Computed values

[SevenNet-0+D3(BJ) (machine-learned potential)] In3GaSe4 (space group Pm): formation enthalpy = -0.51 eV per atom
[r²SCAN+D3(BJ)] YB2C2 (space group I4/mcm): formation enthalpy = -0.59 eV per atom